| Crystal | Symmetry | System | Method | Remark | E_f [eV] |
|---|---|---|---|---|---|
| Sr₂Au₃CuGa₄ | C222, orthorhombic | neutral Nᵢ, 30-atom supercell, referenced to the pure elements | AM05 | doubtful: it includes the strain energy of another functional's geometry | 0.19 |
| Mg₇In₄Sn | P3̄m1, trigonal | neutral V_In (site 1 of 2), 48-atom supercell, referenced to the pure elements | DFT (PBEsol) | doubtful | 1.08 |
| Ag9Al2Sn | P4/mmm | neutral Ag vacancy (site 1 of 4), 24-atom cell, from the pure elements | HSE06 hybrid DFT | doubtful: it includes the strain energy of another functional's geometry | 0.68 |
| Cu2GeTe3 | Cc | neutral Te vacancy (site 3 of 3), 36-atom cell, from the pure elements | HSE06 hybrid DFT | doubtful: it includes the strain energy of another functional's geometry | 1.31 |
| HfTiGe2O8 | P2 | neutral H interstitial, 24-atom cell, from the pure elements | MACE-MPA-0 (machine-learned potential) | - | -0.49 |
| Ge₅Si₂ | Imma, orthorhombic | neutral V_Ge (site 1 of 3), Si-rich limit, 28-atom supercell | DFT-LDA | doubtful: it includes the strain energy of another functional's geometry | 2.35 |
| Ba₃Sr₂Sb₃ | P6₃/mcm, hexagonal | neutral V_Sb, 32-atom supercell, referenced to the pure elements | MACE-MPA-0 (machine-learned potential) | - | 3.16 |
| PdAuAg6 | P-6m2 | neutral Au-on-Ag antisite (site 1 of 2), 24-atom cell, from the pure elements | r²SCAN+SOC | doubtful: it includes the strain energy of another functional's geometry | -0.14 |
| Cs₂Tl₃Br₅ | C2/m, monoclinic | neutral Fᵢ, 30-atom supercell, referenced to the pure elements | vdW-DF-C09 | doubtful: it includes the strain energy of another functional's geometry | -1.70 |
| MoO₃ | P1, triclinic | neutral V_Mo (site 3 of 4), Mo-rich limit, 32-atom supercell | AM05 | doubtful: it includes the strain energy of another functional's geometry | 11.60 |
| Pt5SnSb | P4/mmm | neutral Sb vacancy, 28-atom cell, from the pure elements | HSE06 hybrid DFT | doubtful: it includes the strain energy of another functional's geometry | 3.48 |
| LaTeO₄F | C2/m, monoclinic | neutral V_O (site 3 of 3), 28-atom supercell, referenced to the pure elements | MACE-MPA-0 (machine-learned potential) | - | 1.12 |
| BaAuIn3 | I4mm | neutral In vacancy (5-fold site), 25-atom cell, from the pure elements | HSE06 hybrid DFT | doubtful: it includes the strain energy of another functional's geometry | 1.33 |
| TaRuP | Pnma | neutral Ru-on-Ta antisite, 24-atom cell, from the pure elements | r²SCAN+SOC | doubtful: it includes the strain energy of another functional's geometry | 1.36 |
| Nb₂AuC | R3̄m, rhombohedral | neutral Nbᵢ, 28-atom supercell, referenced to the pure elements | r²SCAN+SOC | doubtful: it includes the strain energy of another functional's geometry | 1.97 |
| CaP₂O₄H₄ | C2/c, monoclinic | neutral V_P, 44-atom supercell, referenced to the pure elements | vdW-DF-C09 | doubtful: it includes the strain energy of another functional's geometry | 1.90 |
| PdNi₂Sn₄ | R3̄m, rhombohedral | neutral Snᵢ, 28-atom supercell, referenced to the pure elements | HSE06 hybrid DFT | doubtful: it includes the strain energy of another functional's geometry | 1.13 |
| HgZn₅Te₆ | P4̄m2, tetragonal | neutral Znᵢ, 24-atom supercell, referenced to the pure elements | r²SCAN+D3(BJ)-ATM | - | 1.46 |
| ZnN₂H₄Te | P2₁, monoclinic | neutral V_H (site 1 of 4), 32-atom supercell, referenced to the pure elements | r2SCAN meta-GGA | - | 1.47 |
| ordered Mg₂Sn₀.₅Si₀.₅O₄ | P3m1, trigonal | neutral V_O (site 3 of 4), 42-atom supercell, referenced to the pure elements | GAM | - | 5.96 |
| Pd₂Te₃ | R3̄m, rhombohedral | neutral Te_Pd, Te-rich limit, 35-atom supercell | r2SCAN meta-GGA | - | 0.16 |
| Ir₃Al₄ | R3̄m, rhombohedral | neutral V_Al (11-fold site), Al-rich limit, 28-atom supercell | AM05 | doubtful: it includes the strain energy of another functional's geometry | 3.92 |
| K₂TaSnO₆ | Fm3̄m, cubic | neutral V_O, 30-atom supercell, referenced to the pure elements | r2SCAN meta-GGA | doubtful: it includes the strain energy of another functional's geometry | -0.04 |
| ZrCuAl2 | C2/m | neutral Cu-on-Al antisite, 36-atom cell, from the pure elements | r²SCAN+rVV10 | doubtful: it includes the strain energy of another functional's geometry | 0.55 |
| SnGeBi2Te5 | R3m | neutral Ge-on-Sn antisite, 36-atom cell, from the pure elements | HSE06 hybrid DFT | doubtful: it includes the strain energy of another functional's geometry | 0.42 |
| Au6Cu | P4/mmm | neutral C interstitial, 28-atom cell, Cu-rich | r2SCAN meta-GGA | doubtful | 3.67 |
| CdZn3Sn2O8 | R-3m | neutral Li interstitial, 28-atom cell, from the pure elements | r²SCAN+D3(BJ) | - | -0.46 |
| ordered In₀.₃₇₅Ga₀.₆₂₅Se₀.₅S₀.₅ | P1, triclinic | neutral V_Se (site 1 of 4), 32-atom supercell, referenced to the pure elements | r²SCAN+D3(BJ) | - | 2.29 |
| Pt₃S₂Se₂Te₂ | Cm, monoclinic | neutral Sᵢ, 36-atom supercell, referenced to the pure elements | optB88-vdW | doubtful: it includes the strain energy of another functional's geometry | 1.98 |
| Nb₃SiN | Cmcm, orthorhombic | neutral V_N, 30-atom supercell, referenced to the pure elements | r²SCAN+SOC | doubtful: it includes the strain energy of another functional's geometry | 2.43 |
| TiV2MoO10 | P4 | neutral O vacancy (next to 1 Mo and 1 V), 28-atom cell, from the pure elements | TM | doubtful: it includes the strain energy of another functional's geometry | 4.23 |
| Cu₂MnSiS₄ | I4̄2m, tetragonal | neutral V_Si, 32-atom supercell, referenced to the pure elements | BEEF-vdW | doubtful: it includes the strain energy of another functional's geometry | 3.06 |